DFT-PBEsol gives Sb_Sn (site 2 of 3) in Sn₃Ge₄Si₃ [Imm2] (1-in-9 replacement) a DOS within ~0.4 eV of E_F of 0.225 states/eV per atom.
DFT (LDA) predicts that Se_S (site 2 of 4) in VSn₂NbS₈ [P2/m] (1-in-16 replacement) has a DOS within ~0.4 eV of E_F of 0.367 states/eV per atom, a spin polarisation in the vicinity of the Fermi level of 45.46 %, a total magnetic moment per cell of 3.565 μB and a largest atomic spin magnetic moment of 1.358 μB.